First-principles data

* NiTi2F9 (space group P-3m1, trigonal): GGA-PBEsol V/N 14.5 Å³/atom
* Cu8Ru (space group I4/mmm, tetragonal): GFN1-xTB (tight binding) (remark: without LO-TO splitting) maximum zone-center phonon frequency (no LO-TO splitting) 146 cm-1